DFT results

DFT-r2SCAN run on BiCa5Ir2 (I4/mcm) finished: states at Fermi level with spin-orbit coupling = 0.42 per eV per atom
r2SCAN+rVV10 run on Bi3In (C222) finished: states at Fermi level with spin-orbit coupling = 0.47 per eV per atom
DFT-r2SCAN run on Ba2O6PdSb (Fm-3m) finished: states at Fermi level with spin-orbit coupling = 0.13 per eV per atom
DFT-r2SCAN run on AgBIr (Fdd2) finished: states at Fermi level with spin-orbit coupling = 0.16 per eV per atom